tetragonal NaAlTe2 (space group I-42d, No. 122) / HSE / calculated VBM–CBM gap: 3.13 eV
monoclinic BaBi2O4 (space group C2/m, No. 12) / G0W0 with spin-orbit coupling / calculated VBM–CBM gap: 4.01 eV
tetragonal Zn2AuGaO4 (space group I-42m, No. 121) / HSE / calculated VBM–CBM gap: 0.59 eV
rhombohedral tricalcium aluminate (space group R-3, No. 148) / HSE / calculated VBM–CBM gap: 4.91 eV